Simulation summary

gas-phase reaction [GaCl2(SMe)]2 → 2 GaCl2(SMe) by ωB97M(2)//PBE0-D3(BJ) (remark: not checked against measurements) -> 298 K dissociation enthalpy 159.4 kJ mol⁻¹
gas-phase reaction [Ga(NEt2)]2 → 2 Ga(NEt2) by ωB97M(2)//PBE0-D3(BJ) (remark: not checked against measurements) -> 298 K dissociation enthalpy 79.9 kJ mol⁻¹